DFT results

When the Σ5 (210)[001] symmetric tilt grain boundary in fcc Cu (pulled along its normal at 0 K with the lateral lattice held, 30-site bicrystal 3.6 Å across at its narrowest with boundaries 12 Å apart, 520 eV cutoff) is calculated with r²SCAN, the mean lateral stress (at the highest normal stress, tension positive) is 13.4 GPa and the shear stress on the boundary plane (at the highest normal stress) is 0.0 GPa.